LuO₃Sb (R-3), gap: G0W0; the Bethe-Salpeter equation (on r2SCAN's bands); S1 exciton binding energy (BSE): 0.744 eV; energy separation from S1 to the first bright excitonic state: 0.000 meV; total oscillator strength per unit volume of the lowest-energy bright exciton: 3.72 per nm³; oscillator strength f of the lowest-energy bright exciton, maximized over light polarization: 5.6 per nm³; singlet–triplet energy gap ΔEST: 620.8 meV